r2SCAN predicts that an O atom (neighbours Ga at 1.86 Å (which has 4 O), Ga at 1.88 Å (3 O), In at 2.15 Å (5 O); 2.36 Å from the defect) at an O vacancy (charge +1; the missing O was bonded to 2 In and 1 Ga; nearest metals Ga at 1.7 Å, In at 2.3 Å, In at 2.3 Å, Ga at 3.3 Å and Zn at 3.3 Å) in amorphous InGaZnO4 of low density (4.75 g/cm³) (remark: a learned potential made the glass; this form is never the stable one in HSE06) has a local s spin magnetization inside the PAW sphere of 0.013 electrons and an on-site p spin magnetisation within the PAW radius of 0.033 electrons.